DD-PBE0 on HSE06 geometries gives the Cr_Hf defect in HfO4Zr in #7 (polar orthorhombic phase, Hf and Zr in alternate (001) planes, charge +1, spin 1/2, about C1 symmetry, nucleus: Cr with 6 O at 1.61 to 2.13 Å, part of the defect and with the most spin) (remark: transition-metal guests' couplings missed their lab check; may be spin-contaminated; the orbital term is left out, and may be large) an isotropic ⁵³Cr hyperfine coupling a of 27.4 MHz and an axial ⁵³Cr hyperfine coupling b (A∥ = a + 2b) of 27.1 MHz.